Computed values

A neutral platinum-site vacancy in MgTiPtPd (space group F-43m, #216) (32-atom supercell, elemental reference states) was studied in r2SCAN+rVV10+SOC (remark: doubtful: it includes the strain energy of another functional's geometry), where its formation energy equals 2.66 eV.
Within PET-OMat-S (machine-learned potential), a neutral titanium-site vacancy (5-fold site) in BaTi2AlO6 (space group Cm, #8) (30-atom supercell, elemental reference states) is found to have a formation energy of 3.79 eV.
A neutral copper-site vacancy in Cu6CrO8 (space group Fm-3m, #225) (30-atom supercell, elemental reference states) was studied in DFT-PBEsol, where its formation energy equals 1.63 eV.
Within DFT-HSE06, a neutral molybdenum-site vacancy in La2GeMoO8 (space group I-4, #82) (48-atom supercell, elemental reference states) (remark: doubtful: it includes the strain energy of another functional's geometry) is found to have a formation energy of 17.93 eV.
Within DFT (LDA), a neutral antimony-site vacancy (5-fold site) in Sr2Rh4BiSb3 (space group C222, #21) (30-atom supercell, elemental reference states) (remark: doubtful: it includes the strain energy of another functional's geometry) is found to have a formation energy of 3.99 eV.
Within DFT-HSE06, a neutral yttrium self-interstitial in YNbSn (space group P4/nmm, #129) (24-atom supercell, elemental reference states) (remark: doubtful: it includes the strain energy of another functional's geometry) is found to have a formation energy of 3.58 eV.
Within DFT-HSE06, a neutral iridium-on-aluminum antisite defect (9-fold site) in LaIr2Al3 (space group Cmcm, #63) (24-atom supercell, elemental reference states) (remark: doubtful: it includes the strain energy of another functional's geometry) is found to have a formation energy of 1.08 eV.
Within DFT-PBEsol, neutral interstitial hydrogen in Ba2FeBiO6 (space group I4/mmm, #139) (30-atom supercell, elemental reference states) (remark: not the ground state) is found to have a formation energy of -0.47 eV.
A neutral oxygen-site vacancy (site 1 of 2) in CaTi4O8 (space group R-3m, #166) (26-atom supercell, elemental reference states) was studied in SevenNet-l3i5 (machine-learned potential), where its formation energy equals 5.26 eV.
A neutral oxygen-site vacancy (site 2 of 2) in PtNiPb2O6 (space group R3, #146) (40-atom supercell, elemental reference states) was studied in DFT-HSE06 (remark: not the ground state; doubtful: it includes the strain energy of another functional's geometry), where its formation energy equals 1.74 eV.
Within DFT-HSE06, a neutral copper-on-gallium antisite defect in CuHg2GaSe4 (space group I-42m, #121) (32-atom supercell, elemental reference states) (remark: doubtful: it includes the strain energy of another functional's geometry) is found to have a formation energy of 2.27 eV.
Neutral interstitial hydrogen in NbPt7 (space group C2/m, #12) (supercell size: 32 atoms, chemical potential limit: Pt-rich) was studied in DFT-r2SCAN, where its formation energy equals 0.60 eV.